{"formula": "decomposition of (CH₃)₂NNH₂* into CH₃N(CH₂)NH₂* and H* over Rh(111) with MeCp preadsorbed at 1.9 × 10¹⁴ cm⁻²", "case": "surface cell area 1.57 nm²", "xc": "RPBE//rev-vdW-DF2", "remark": "the clean surface's cell may differ in width", "transition-state energy relative to that on the clean surface, both referenced to the gas phase [eV]": 0.59}